First-principles data

| Compound | System | Functional | Remark | Basal-plane high-frequency permittivity ε∞,11, 3 ∥ c | High-frequency dielectric constant parallel to the c axis |
|---|---|---|---|---|---|
| (In, Y)-codoped w-AlN with In on 8.33% and Y on 8.33% of cation sites | fully relaxed Al40In4Y4N48 supercell, one special quasi-random structure | r2SCAN | the same calculation in r2SCAN+rVV10 missed its lab check | 4.65 | 4.81 |
| wurtzite AlN with Sr on 25% of the cation sites and Zr on 25% of the cation sites | stress-free, one quasi-random Al24Sr12Zr12N48 cell | HSE06 | the same calculation in r2SCAN+rVV10 missed its lab check | 5.25 | 5.34 |
| w-Al0.67Sc0.33N with 6.25% Hf and 2.08% compensating vacancies on the cation sublattice | fully relaxed Al28Sc16Hf3N48 supercell, one special quasi-random structure | r2SCAN | the same calculation in r2SCAN+rVV10 missed its lab check | 5.13 | 5.42 |
| (Li, P)-codoped w-AlN with Li on 12.5% and P on 12.5% of cation sites | fully relaxed Al36Li6P6N48 supercell, one special quasi-random structure | HSE06 | the same calculation in r2SCAN+rVV10 missed its lab check | 4.27 | 4.44 |
| wurtzite Al0.67Sc0.33N with La on 8.33% of the cation sites | stress-free, one quasi-random Al28Sc16La4N48 cell | r2SCAN | the same calculation in r2SCAN+rVV10 missed its lab check | 5.43 | 5.55 |
| wurtzite AlN with Sc on 25% of the cation sites | (0001) film at +2% biaxial strain, one quasi-random Al36Sc12N48 cell | r2SCAN | the same calculation in r2SCAN+rVV10 missed its lab check | 4.81 | 5.05 |
| wurtzite Ga0.75Sc0.25N with 4.17% In on the cation sublattice | fully relaxed Ga34Sc12In2N48 supercell, one special quasi-random structure | r2SCAN+rVV10 | this method missed its lab check | 5.73 | 5.89 |
| (Li, Sc)-codoped w-ZnO with Li on 4.17% and Sc on 4.17% of cation sites | fully relaxed Zn44Li2Sc2O48 supercell, one special quasi-random structure | LDA | the same calculation in r2SCAN+rVV10 missed its lab check | 4.72 | 4.80 |
| (B, Y)-codoped w-AlN with B on 16.7% and Y on 16.7% of cation sites | fully relaxed Al32B8Y8N48 supercell, one special quasi-random structure | LDA | the same calculation in r2SCAN+rVV10 missed its lab check | 5.38 | 5.42 |
| hexagonal wurtzite Al0.75Sc0.25N with a cation-site Si fraction of 2.08% and an anion-site C fraction of 2.08% | fully relaxed Al35Sc12SiCN47 supercell, one special quasi-random structure | LDA | the same calculation in r2SCAN+rVV10 missed its lab check | 5.21 | 5.50 |
| wurtzite Al0.75Sc0.25N with La on 16.7% of the cation sites | (0001) film at +2% biaxial strain, one quasi-random Al28Sc12La8N48 cell | PBEsol | the same calculation in r2SCAN+rVV10 missed its lab check | 6.26 | 6.44 |
| wurtzite AlN doped with Sc (41.7% of all cation sites), with the dopants filling adjacent c-planes in sequence | Al28Sc20N48 supercell, zero stress | r2SCAN | the same calculation in r2SCAN+rVV10 missed its lab check | 5.20 | 5.19 |
| wurtzite Al0.83Sc0.17N with 16.7% Lu on the cation sublattice | fully relaxed Al32Sc8Lu8N48 supercell, one special quasi-random structure | r2SCAN+rVV10 | this method missed its lab check | 5.01 | 5.20 |
| wurtzite Ga0.75Sc0.25N with 8.33% La on the cation sublattice | fully relaxed Ga32Sc12La4N48 supercell, one special quasi-random structure | r2SCAN | the same calculation in r2SCAN+rVV10 missed its lab check | 6.05 | 6.14 |
| wurtzite ZnO with 58.3% Mg on the cation sublattice | fully relaxed Mg28Zn20O48 supercell, one special quasi-random structure | HSE06 | the same calculation in r2SCAN+rVV10 missed its lab check | 3.09 | 3.14 |
| wurtzite AlN with 8.33% B on the cation sublattice | (0001) epitaxial film, -3% biaxial strain, alloy modeled by one Al44B4N48 SQS | r2SCAN | the same calculation in r2SCAN+rVV10 missed its lab check | 4.18 | 4.47 |
| wurtzite Ga0.75Sc0.25N with 4.17% Lu on the cation sublattice | fully relaxed Ga34Sc12Lu2N48 supercell, one special quasi-random structure | LDA | the same calculation in r2SCAN+rVV10 missed its lab check | 6.12 | 6.28 |
| wurtzite AlN with B on 2.08% of the cation sites | stress-free, one quasi-random Al47BN48 cell | LDA | the same calculation in r2SCAN+rVV10 missed its lab check | 4.47 | 4.69 |
| wurtzite Al0.67Sc0.33N with 16.7% La on the cation sublattice | (0001) epitaxial film, +3% biaxial strain, alloy modeled by one Al24Sc16La8N48 SQS | LDA | the same calculation in r2SCAN+rVV10 missed its lab check | 6.43 | 6.70 |
| (Li, Hf)-codoped w-AlN with Li on 2.08% and Hf on 4.17% of cation sites | fully relaxed Al45Hf2LiN48 supercell, one special quasi-random structure | r2SCAN | the same calculation in r2SCAN+rVV10 missed its lab check | 4.32 | 4.54 |
| wurtzite AlN with B on 12.5% of the cation sites | stress-free, one quasi-random Al42B6N48 cell | HSE06 | the same calculation in r2SCAN+rVV10 missed its lab check | 4.23 | 4.40 |
| w-ZnO with 12.5% La and 6.25% compensating vacancies on the cation sublattice | fully relaxed Zn39La6O48 supercell, one special quasi-random structure | PBEsol | the same calculation in r2SCAN+rVV10 missed its lab check | 4.71 | 4.80 |
| wurtzite Al0.83Sc0.17N with 16.7% Ga on the cation sublattice | fully relaxed Al32Sc8Ga8N48 supercell, one special quasi-random structure | PBEsol | the same calculation in r2SCAN+rVV10 missed its lab check | 5.19 | 5.43 |
| wurtzite GaN with 16.7% In on the cation sublattice | (0001) epitaxial film, -3% biaxial strain, alloy modeled by one Ga40In8N48 SQS | r2SCAN | the same calculation in r2SCAN+rVV10 missed its lab check | 5.49 | 5.94 |
| wurtzite Al0.67Sc0.33N with 16.7% Y on the cation sublattice | fully relaxed Al24Sc16Y8N48 supercell, one special quasi-random structure | r2SCAN | the same calculation in r2SCAN+rVV10 missed its lab check | 5.38 | 5.57 |
| (Li, Nb)-codoped w-GaN with Li on 8.33% and Nb on 8.33% of cation sites | fully relaxed Ga40Li4Nb4N48 supercell, one special quasi-random structure | PBEsol | the same calculation in r2SCAN+rVV10 missed its lab check | 6.56 | 7.02 |
| wurtzite AlN with Zn on 16.7% of the cation sites and Hf on 16.7% of the cation sites | (0001) film at +3% biaxial strain, one quasi-random Al32Zn8Hf8N48 cell | r2SCAN | the same calculation in r2SCAN+rVV10 missed its lab check | 5.09 | 5.32 |
| wurtzite AlN with Sc on 50% of the cation sites, with the dopants confined to every second basal plane | stress-free, Al24Sc24N48 cell | r2SCAN | the same calculation in r2SCAN+rVV10 missed its lab check | 5.43 | 5.37 |
| wurtzite GaN with Zn on 8.33% of the cation sites and Nb on 4.17% of the cation sites | stress-free, one quasi-random Ga42Zn4Nb2N48 cell | LDA | the same calculation in r2SCAN+rVV10 missed its lab check | 6.01 | 6.21 |
| wurtzite AlN with 16.7% Y on the cation sublattice | (0001) epitaxial film, +2% biaxial strain, alloy modeled by one Al40Y8N48 SQS | r2SCAN+rVV10 | this method missed its lab check | 4.75 | 4.87 |
| (Zn, Hf)-codoped w-AlN with Zn on 25% and Hf on 25% of cation sites | fully relaxed Al24Zn12Hf12N48 supercell, one special quasi-random structure | r2SCAN | the same calculation in r2SCAN+rVV10 missed its lab check | 5.43 | 5.67 |
| (Ca, Si)-codoped w-GaN with Ca on 8.33% and Si on 8.33% of cation sites | fully relaxed Ga40Ca4Si4N48 supercell, one special quasi-random structure | HSE06 | the same calculation in r2SCAN+rVV10 missed its lab check | 5.06 | 5.19 |